Co3Ge [Pm-3m] | DFT (r2SCAN) | volume 11.6 Å³/atom
HgZn3STe3 [P3m1], +1.6% biaxial strain in the (10-10) plane | PBEsol+U | volume 27.2 Å³/atom
BaTiP2S8 [P-3], +4.5% biaxial strain in the (0001) plane | DFT (PBEsol) | volume 22.4 Å³/atom
Mg2Al2S3Te2 [P-3m1], at p = 4.5 GPa | DFT (LDA) | volume 21.4 Å³/atom